Relaxed structures from a DFT study of Ba on Hf's site next to interstitial Cu in HfO2 (P21/c)

They can include metastable forms and reference structures, such as a clean host or a free molecule. Learned potentials proposed many of the starting structures, and made any amorphous part.

A periodic cell (BaCuHf47O96, net moment 1 μB), relaxed in r2SCAN:
145
Lattice="-4.2421 10.3633 -5.2226 4.2421 10.3633 5.2226 11.0983 -5.1817 -5.2226" pbc="T T T"
Hf 7.705 7.621 -8.935
O 6.137 6.483 -7.908
O 6.595 4 -7.737
O 6.669 9.121 -7.734
O 7.972 1.829 -7.043
O 3.339 6.946 -7.006
O 8.454 6.917 -7.021
Hf 5.088 2.769 -6.775
Hf 0.021 7.958 -6.798
Hf 5.058 8.014 -6.76
Hf 7.252 0.171 -6.311
Hf 2.211 5.385 -6.32
Hf 7.276 10.595 -6.297
Hf 7.063 5.436 -6.166
O 9.086 -0.753 -6.09
O 8.914 4.619 -6.059
O -1.108 9.533 -6.117
O 9.005 9.489 -6.055
O 3.967 9.571 -6.09
O 3.952 4.337 -6.049
O 0.637 6.505 -5.374
O 0.67 11.68 -5.368
O 10.873 -3.864 -5.305
O 5.71 1.326 -5.321
O 5.614 6.587 -5.262
O 10.846 6.561 -5.344
O 5.701 11.726 -5.313
O 10.854 11.697 -5.342
O 1.224 8.967 -5.233
O 11.093 1.104 -5.063
O 6.201 3.852 -5.095
O 6.226 9.045 -5.115
O 8.06 0.861 -4.415
O 2.939 5.997 -4.412
O 2.914 11.188 -4.415
O 7.984 11.204 -4.413
O -2.12 11.251 -4.367
O 7.936 6.063 -4.318
Hf -0.218 10.109 -4.279
Hf 9.785 -0.199 -4.115
Hf 4.616 4.946 -4.09
Hf 9.761 5.027 -4.135
Hf 9.72 10.127 -4.148
Hf 4.659 10.162 -4.128
Hf 9.739 15.346 -4.134
Hf 6.891 2.377 -3.717
Hf 12.032 2.376 -3.659
Hf 1.819 7.536 -3.712
Hf 12.002 7.57 -3.71
Hf 1.788 12.73 -3.691
Hf 6.852 12.746 -3.693
Hf 11.891 12.726 -3.74
Hf 6.817 7.598 -3.647
O -1.75 8.825 -3.608
O 8.605 -1.759 -3.463
O 8.628 3.448 -3.5
O 3.576 8.576 -3.467
O 3.479 3.42 -3.415
O 8.574 8.62 -3.419
O -1.635 13.835 -3.423
O 3.507 13.781 -3.442
O 8.564 13.82 -3.444
O 0.444 6.231 -2.817
O 10.168 11.61 -2.824
O 5.315 1.257 -2.737
O 10.387 1.271 -2.656
O 5.286 6.416 -2.681
O 10.405 6.453 -2.735
O 0.873 9.202 -2.691
O 0.154 11.627 -2.744
O 5.278 11.615 -2.706
O 5.315 16.792 -2.749
O 5.822 -1.24 -2.556
Cu -2.123 10.428 -2.625
O 0.707 3.826 -2.464
O 5.8 3.915 -2.5
O 10.894 3.937 -2.462
O 5.802 9.131 -2.473
O 10.897 9.109 -2.522
O 0.706 14.293 -2.485
O 5.78 14.291 -2.494
O 2.507 1.718 -1.758
O 12.736 1.728 -1.779
O 7.609 1.773 -1.817
O 2.531 6.935 -1.773
O 12.705 6.939 -1.783
O 2.485 12.095 -1.794
O 7.558 12.137 -1.765
O 2.517 17.289 -1.781
O 7.571 6.959 -1.734
Hf -0.888 2.807 -1.513
Hf 4.251 2.782 -1.53
Hf 9.352 2.823 -1.525
Hf 4.236 7.988 -1.498
Hf 9.315 7.988 -1.524
Hf -0.858 13.217 -1.525
Hf 4.22 13.158 -1.517
Ba -0.946 7.767 -1.438
Hf 6.487 0.223 -1.156
Hf 1.344 0.188 -1.086
Hf 1.425 5.356 -1.068
Hf 6.441 5.39 -1.08
Hf 11.542 5.401 -1.093
Hf 1.317 10.548 -1.095
Hf 6.434 10.589 -1.069
Hf 1.349 15.781 -1.07
O 3.113 4.301 -0.807
O 8.18 4.348 -0.842
O 13.263 4.332 -0.818
O 3.064 9.517 -0.821
O 8.178 9.545 -0.838
O 3.058 14.689 -0.827
O 4.902 6.518 -0.094
O 9.967 6.512 -0.124
O 4.861 11.705 -0.091
O 0.246 3.791 0.096
O 5.396 3.817 0.112
O 10.472 3.852 0.121
O 5.362 9.03 0.126
O 10.453 9.006 0.094
O 0.253 14.237 0.104
O 5.377 14.193 0.115
O 0.206 19.409 0.092
O 0.332 9.16 0.263
O 7.163 5.996 0.849
O 12.268 6.04 0.82
O 2.253 6.124 0.814
O 2.094 11.267 0.805
O 7.153 11.191 0.854
O 2.1 16.459 0.867
Hf 3.841 4.97 1.107
Hf 8.901 4.961 1.082
Hf 8.893 10.15 1.08
Hf 3.787 10.158 1.089
Hf 3.827 15.298 1.077
Hf 6.015 7.552 1.525
Hf 11.107 7.558 1.503
Hf 5.986 12.721 1.552
O 7.766 8.58 1.742
O 2.652 8.651 1.825
O 2.629 13.816 1.8
O 4.467 6.435 2.531
O 4.428 11.585 2.535
O 4.967 9.1 2.738
Hf 3.361 8.005 3.701

A periodic cell (BaCuHf47O96, charge -1), relaxed in r2SCAN:
145
Lattice="-4.2421 10.3633 -5.2226 4.2421 10.3633 5.2226 11.0983 -5.1817 -5.2226" pbc="T T T"
Hf 7.759 7.548 -8.916
O 6.15 6.444 -7.942
O 6.632 3.934 -7.738
O 6.692 9.084 -7.715
O 8.438 1.723 -7.033
O 8.469 6.926 -6.991
O 3.341 6.955 -6.993
Hf -0.013 7.978 -6.754
Hf 5.082 8.001 -6.756
Hf 5.083 2.812 -6.746
O 8.457 12.21 -6.596
Hf 7.305 0.208 -6.302
Hf 2.196 5.405 -6.309
Hf 7.256 5.402 -6.324
Hf 2.201 10.564 -6.312
Hf 7.154 10.606 -6.229
O 3.941 4.377 -6.079
O 9.016 9.537 -6.083
O 8.999 -0.896 -6.03
O 8.86 4.263 -6.05
O -1.127 9.523 -6.036
O 3.937 9.531 -6.031
O 10.749 1.21 -5.493
O 10.855 -3.848 -5.316
O 5.727 1.337 -5.34
O 0.622 6.512 -5.346
O 5.693 6.545 -5.322
O 10.843 6.595 -5.334
O 0.627 11.668 -5.33
O 10.88 11.703 -5.294
O 5.662 11.743 -5.236
O 6.198 3.845 -5.125
O 1.154 8.998 -5.129
O 6.203 9.04 -5.098
O 8.028 0.842 -4.397
O 2.912 6.009 -4.376
O 7.971 6.045 -4.399
O -2.182 11.17 -4.364
O 2.906 11.164 -4.366
O 7.936 11.115 -4.265
Hf 9.682 5.016 -4.153
Hf 9.789 -0.193 -4.125
Hf 4.656 4.972 -4.138
Hf -0.427 10.128 -4.14
Hf 4.637 10.145 -4.089
Hf 9.742 10.169 -4.119
Hf 9.752 15.354 -4.125
Ba 12.049 2.569 -3.783
Hf 6.871 2.376 -3.719
Hf 1.751 7.547 -3.694
Hf 6.841 7.578 -3.689
Hf 11.977 7.571 -3.716
Hf 1.791 12.708 -3.685
Hf 11.974 12.727 -3.689
Hf 6.857 12.752 -3.675
O 3.532 3.391 -3.499
O 8.585 3.421 -3.457
O 8.601 8.606 -3.467
O -1.521 13.654 -3.512
O 8.603 13.788 -3.466
O 8.597 -1.724 -3.425
O -1.628 8.611 -3.446
O 3.495 8.6 -3.404
O 3.515 13.781 -3.439
O 0.205 6.43 -2.762
O 10.387 6.54 -2.759
O 5.298 1.23 -2.746
O 5.288 6.444 -2.71
O 0.204 11.59 -2.708
O 5.282 11.608 -2.678
O 10.371 11.629 -2.721
O 5.307 16.798 -2.726
O 10.231 1.151 -2.553
O 0.709 9.088 -2.556
O 5.798 -1.252 -2.51
O 0.692 3.915 -2.492
O 5.812 3.945 -2.54
O 5.787 9.108 -2.487
O 10.901 9.144 -2.525
O 0.744 14.242 -2.528
O 5.791 14.298 -2.483
O 10.669 4.141 -2.406
Cu -1.747 15.98 -2.382
O 2.52 1.745 -1.795
O 7.532 1.785 -1.758
O 7.602 6.943 -1.791
O 12.689 6.948 -1.791
O 2.51 12.11 -1.764
O 2.506 17.268 -1.783
O 2.466 6.925 -1.723
O 7.567 12.162 -1.737
Hf 4.287 2.756 -1.576
Hf -0.932 7.988 -1.557
Hf -0.905 2.8 -1.51
Hf 9.303 2.819 -1.509
Hf 4.205 7.983 -1.496
Hf 9.34 8 -1.548
Hf -0.878 13.155 -1.548
Hf 4.236 13.174 -1.512
Hf 1.375 0.239 -1.064
Hf 1.337 5.344 -1.074
Hf 6.459 5.411 -1.105
Hf 11.512 5.448 -1.072
Hf 1.302 10.575 -1.101
Hf 6.444 10.585 -1.087
Hf 1.342 15.74 -1.073
O 3.155 4.301 -0.942
O 8.184 9.546 -0.861
O 8.155 4.357 -0.811
O 13.293 4.423 -0.846
O 3.023 9.49 -0.783
O 3.073 14.693 -0.822
O 4.872 6.501 -0.104
O 9.954 6.539 -0.112
O 0.012 9.257 -0.14
O 4.887 11.725 -0.098
O 5.471 3.758 0.036
O 0.244 3.81 0.11
O 10.465 3.861 0.147
O 5.378 9.035 0.102
O 10.466 9.026 0.098
O 0.233 14.243 0.091
O 5.375 14.217 0.122
O 0.245 19.413 0.147
O 2.141 5.698 0.849
O 7.142 6.026 0.836
O 7.152 11.179 0.84
O 2.071 16.395 0.826
Hf 3.932 4.845 0.95
O 12.259 6.046 0.858
O 2.012 11.141 0.868
Hf 8.886 4.973 1.094
Hf 8.892 10.135 1.074
Hf 3.841 10.198 1.094
Hf 3.799 15.33 1.094
Hf 11.108 7.578 1.531
Hf 6.019 12.745 1.527
Hf 5.976 7.579 1.56
O 7.763 8.58 1.756
O 2.632 13.796 1.78
O 3.094 8.582 1.883
O 4.435 6.357 2.547
O 4.435 11.63 2.522
O 5.178 9.133 2.822
Hf 3.401 8.075 3.81

A periodic cell (BaCuHf47O96, charge -3), relaxed in r2SCAN:
145
Lattice="-4.2421 10.3633 -5.2226 4.2421 10.3633 5.2226 11.0983 -5.1817 -5.2226" pbc="T T T"
Hf 7.743 7.561 -8.908
O 6.144 6.424 -7.964
O 6.633 3.926 -7.758
O 6.701 9.074 -7.734
O 8.442 1.723 -7.039
O 3.37 6.928 -7.018
O 8.466 6.88 -7.016
O 8.948 11.751 -6.974
Hf 5.071 2.801 -6.77
Hf 5.103 8.033 -6.753
Hf 0.001 7.993 -6.75
Hf 7.3 0.214 -6.306
Hf 2.204 5.405 -6.316
Hf 7.246 5.395 -6.331
Hf 2.206 10.588 -6.299
Hf 7.291 10.679 -6.246
O 8.994 -0.894 -6.051
O 3.935 4.355 -6.072
O 8.849 4.248 -6.042
O 8.99 9.408 -5.957
O -1.127 9.539 -6.039
O 3.891 9.488 -6.015
O 10.732 1.232 -5.495
O 10.845 -3.866 -5.332
O 5.726 1.346 -5.344
O 0.639 6.51 -5.348
O 5.691 6.539 -5.34
O 10.839 6.591 -5.32
O 0.612 11.696 -5.325
O 10.957 11.671 -5.289
O 5.5 11.675 -5.184
O 6.196 3.844 -5.118
O 1.133 9.004 -5.121
O 6.201 9.039 -5.113
O 8.027 0.842 -4.408
O 2.917 6.007 -4.384
O 7.971 6.061 -4.413
O -2.176 11.199 -4.381
O 7.963 11.105 -4.274
O 2.853 11.16 -4.33
Hf 9.671 5.014 -4.152
Hf 9.785 15.329 -4.157
Hf 9.803 -0.185 -4.127
Hf 4.66 4.966 -4.14
Hf -0.432 10.136 -4.137
Hf 4.637 10.149 -4.097
Hf 9.744 10.131 -4.132
Ba 12.072 2.556 -3.756
Hf 6.808 12.767 -3.757
Hf 6.896 2.376 -3.693
Hf 1.755 7.551 -3.701
Hf 6.835 7.59 -3.699
Hf 11.975 7.559 -3.709
Hf 1.74 12.731 -3.669
Hf 11.985 12.712 -3.698
O 3.519 3.412 -3.476
O 8.587 13.82 -3.479
O 8.601 -1.715 -3.429
O 8.586 3.425 -3.446
O -1.631 8.627 -3.444
O 3.489 8.578 -3.415
O 8.583 8.612 -3.412
O -1.578 13.724 -3.446
O 3.455 13.801 -3.395
O 0.202 6.435 -2.768
O 5.292 1.246 -2.731
O 5.283 6.444 -2.727
O 10.375 6.561 -2.746
O 0.186 11.587 -2.708
O 5.25 11.606 -2.653
O 10.378 11.633 -2.732
O 5.319 16.82 -2.717
O 10.216 1.122 -2.578
O 0.706 9.09 -2.552
O 5.823 -1.24 -2.505
O 0.682 3.902 -2.502
O 5.797 3.938 -2.517
O 5.79 9.113 -2.501
O 10.901 9.138 -2.514
O 0.682 14.251 -2.468
O 5.758 14.301 -2.453
O 10.644 4.195 -2.436
O 2.515 1.751 -1.792
O 7.56 1.756 -1.761
O 7.584 6.936 -1.787
O 12.69 6.937 -1.788
O 7.58 12.147 -1.785
O 2.546 17.284 -1.769
O 2.46 6.942 -1.745
O 2.47 12.143 -1.727
Hf -0.931 7.993 -1.55
Hf -0.91 2.8 -1.516
Hf 4.268 2.794 -1.537
Hf 9.392 2.792 -1.456
Hf 4.203 7.991 -1.507
Hf 9.319 8.008 -1.529
Hf -0.92 13.185 -1.506
Hf 4.238 13.159 -1.503
Hf 1.372 0.244 -1.066
Hf 1.335 5.361 -1.092
Hf 6.433 5.399 -1.09
Hf 11.475 5.47 -1.067
Hf 1.29 10.578 -1.106
Hf 6.45 10.601 -1.105
Hf 1.38 15.725 -1.074
O 13.348 4.357 -0.971
O 3.127 4.311 -0.922
Cu 12.198 2.811 -0.811
O 8.096 4.325 -0.789
O 3.042 9.533 -0.828
O 8.183 9.555 -0.844
O 3.103 14.702 -0.813
O 4.84 6.528 -0.116
O 9.954 6.578 -0.097
O 0.014 9.252 -0.134
O 4.887 11.721 -0.086
O 0.228 3.796 0.088
O 5.381 3.823 0.115
O 10.475 9.046 0.109
O 5.405 9.062 0.068
O 0.278 14.232 0.122
O 5.388 14.207 0.13
O 0.271 19.382 0.113
O 10.29 4.004 0.232
O 2.057 5.729 0.754
O 12.294 6.039 0.815
O 7.13 6.08 0.804
O 7.169 11.205 0.826
O 2.112 16.395 0.841
O 2 11.099 0.891
Hf 3.795 4.941 1.069
Hf 3.845 10.194 1.075
Hf 8.912 10.157 1.083
Hf 3.817 15.323 1.1
Hf 8.807 4.994 1.152
Hf 6 7.607 1.505
Hf 11.125 7.575 1.529
Hf 6.023 12.744 1.533
O 3.212 8.467 1.723
O 7.791 8.602 1.76
O 2.639 13.776 1.77
O 4.602 6.365 2.503
O 4.435 11.619 2.52
O 5.215 9.152 2.784
Hf 3.599 7.92 3.655
